DFT-r2SCAN run on monoclinic NiP2 (C2/c, #15) finished: root-mean-square displacement of nickel atoms along a at 298 K = 0.086 Å, rms displacement u_rms of Ni along [010] at T = 298 K = 0.059 Å, u_rms of Ni along c at 298 K = 0.058 Å, root-mean-square displacement of phosphorus atoms along a at 298 K = 0.079 Å, rms displacement u_rms of P along [010] at T = 298 K = 0.061 Å, u_rms of P along c at 298 K = 0.060 Å
DFT-r2SCAN run on γ-CuTi-type AgTi finished: average on-site force constant of Ti = 151 N/m, average on-site force constant of Ag = 81 N/m